## MnFe2Co8Ni [Cmm2], (010) surface, 10.5 Å film
MACE-MPA-0 (machine-learned potential) results
surface energy σ: 2.69 J m⁻²

## Cd2BeSeTe2(100) surface [I-4m2], d_slab = 8.5 Å
rev-vdW-DF2 results
remark: doubtful: it includes the strain energy of another functional's geometry
surface energy σ: 0.39 J m⁻²

## HfGeTe [P4/nmm], (100) surface, 3.8 Å film
SOGGA results
remark: doubtful: it includes the strain energy of another functional's geometry
surface energy σ: 1.06 J m⁻²

## TiWNb2O8(100) surface [Cmmm], d_slab = 3.4 Å
r2SCAN meta-GGA results
surface energy σ: 1.41 J m⁻²

## CsI4(001) surface [P21/c], d_slab = 5.1 Å
PET-MAD-S 1.6 (machine-learned potential) results
surface energy σ: 0.08 J m⁻²

## PbSn4S5 [I4], (100) surface, 9.1 Å film
AM05 results
remark: doubtful: it includes the strain energy of another functional's geometry
surface energy σ: 0.28 J m⁻²

## Au2Pt3(10-11) surface [R-3m], d_slab = 9.7 Å
r2SCAN meta-GGA results
surface energy σ: 1.54 J m⁻²

## NiScMg(110) surface [P4/mmm], d_slab = 6.7 Å
r2SCAN meta-GGA results
surface energy σ: 1.24 J m⁻²

## Ga3Al2P4Sb [Imm2], (010) surface, 7.9 Å film
r2SCAN meta-GGA results
surface energy σ: 0.82 J m⁻²

## AlZnZr2(100) surface [I4/mmm], d_slab = 6.4 Å
HSE06 hybrid DFT results
remark: doubtful: it includes the strain energy of another functional's geometry
surface energy σ: 1.68 J m⁻²

## Ni4InSb [Cmcm], (110) surface, 10.9 Å film
r2SCAN meta-GGA results
surface energy σ: 1.54 J m⁻²

## ZnMg2S2Se(100) surface [Cmc21], d_slab = 11.9 Å
DFT-LDA results
remark: doubtful: it includes the strain energy of another functional's geometry
surface energy σ: 0.65 J m⁻²

## Ta4AlSi [I422], (100) surface, 12.4 Å film
HSE12s results
remark: doubtful: it includes the strain energy of another functional's geometry
surface energy σ: 3.25 J m⁻²

## Zn3SSeTe(100) surface [Imm2], d_slab = 4.0 Å
r2SCAN meta-GGA results
surface energy σ: 0.31 J m⁻²

## Ga2PSb(11-20) surface [P3m1], d_slab = 4.1 Å
r2SCAN meta-GGA results
surface energy σ: 0.42 J m⁻²

## MnCa2O4(010) surface [Pbam], d_slab = 13.9 Å
r2SCAN meta-GGA results
surface energy σ: 1.77 J m⁻²

## Ga2In3Te5(110) surface [I4/mmm], d_slab = 6.1 Å
HSE12 results
remark: doubtful: it includes the strain energy of another functional's geometry
surface energy σ: 0.11 J m⁻²

## AlCu2(10-10) surface [P-3m1], d_slab = 14.2 Å
r2SCAN+D3(BJ)-ATM results
remark: doubtful: the cells may differ in a second way, such as a distortion that only some of them made, so their differences needn't come from the stated change
surface energy σ: 1.92 J m⁻²

## Ge5Si3C2(100) surface [Imm2], d_slab = 5.4 Å
SevenNet-0 (machine-learned potential) results
remark: doubtful: the cells may differ in a second way, such as a distortion that only some of them made, so their differences needn't come from the stated change
surface energy σ: 0.72 J m⁻²

## ZnAu2Y3(110) surface [P4/mmm], d_slab = 5.0 Å
r2SCAN meta-GGA results
surface energy σ: 1.12 J m⁻²

## HfYN2(11-20) surface [R-3m], d_slab = 6.5 Å
r2SCAN+SOC results
surface energy σ: 2.56 J m⁻²

## HfMg2O4(100) surface [C2/m], d_slab = 10.6 Å
DFT (PBEsol) results
surface energy σ: 0.75 J m⁻²

## Pt(110) surface [I4/mmm], d_slab = 16.6 Å
OFR2 results
remark: doubtful: it includes the strain energy of another functional's geometry
surface energy σ: 1.66 J m⁻²
lab value: Pt (Fm-3m): mean surface energy = 2.28 J/m² (at the melting point)

## AuNa2RbO2(100) surface [Pnnm], d_slab = 11.2 Å
DFT (PBEsol) results
surface energy σ: 0.57 J m⁻²